DFT results

Q: What does DD-r2SCAN give for the point defect C$_{O}$ in monoclinic HfO$_{2}$ (in its lowest form at each charge) (remark: the supercell may bias an open shell's anisotropy; not checked against measurements)?
A: The dΔE_f/dε for (001) in-plane biaxial strain (positive in tension), q = +3, ε$_{F}$ = 0 at the VBM is -50 meV/% and the strain derivative of the defect formation energy under uniaxial tension along [100], charge state +3, Fermi level at the VBM is 72 meV/%.